Simulation summary

Bi10PdO9Br10 in P-4, #81 | r²SCAN+rVV10 | atomic volume: 21.6 Å³ per atom
TlSbSi2S6 in C2/c | r²SCAN+rVV10 | net spin moment: 0.00 Bohr magnetons per atom
Co3AlSi3 in Ia-3d | r²SCAN | atomic volume: 11.4 Å³ per atom
hafnium pyroarsenate in C2/c, #15 | r²SCAN | formation enthalpy: -2.06 eV atom⁻¹
ZnSnN2 in P-4m2, (113) surface | r²SCAN | surface energy γ: 1.92 J m⁻²
MgScHfN3 in P3112, #151 | r²SCAN | formation enthalpy: -1.84 eV atom⁻¹
ZrTa2AgN in P4/nmm, #129, treated as non-magnetic | r²SCAN | formation enthalpy: -0.65 eV atom⁻¹
TaReO6 in P21, #4 | HSE | theoretical band gap: 2.32 eV
Ga3AlTa2Sb2O16 in P2, #3 | r²SCAN | net spin moment: 0.00 Bohr magnetons per atom
NiPd2GaSi2 in Pnma, #62 | r²SCAN | ρ: 7.80 g cm⁻³ | cohesive energy (E_coh): 4.67 eV atom⁻¹ | total density of states (TDOS) at E_F: 0.219 per eV per atom
NaHfS2 in P63/mmc, #194, (10-10) surface plane | r²SCAN | surface energy γ: 0.64 J m⁻²
L10 MnGa | r²SCAN | ρ: 7.33 g cm⁻³ | decomposition energy (negative if stable): -50 meV/atom | cohesive energy (E_coh): 3.27 eV atom⁻¹ | total density of states (TDOS) at E_F: 0.33 per eV per atom